Calculated properties

r2SCAN+rVV10 gives chalcopyrite BeCN2 a theoretical band-gap energy of 4.31 eV.
HSE06 gives ZrSF2 (No. 12) a theoretical band-gap energy of 3.27 eV.
r2SCAN gives ScNb3H8 (No. 221) a theoretical band-gap energy of 0.00 eV.
HSE06+D3 gives Rb2P2S6 (No. 71) a theoretical band-gap energy of 2.73 eV.